formula & case & method & energy change of the cation on relaxation from the neutral geometry [eV] \\
\hline
gaseous Ir(EtCp)(cod) & name: (1,5-cyclooctadiene)(ethylcyclopentadienyl)iridium & ωB97M-V//ωB97X-D3(BJ) & -0.54 \\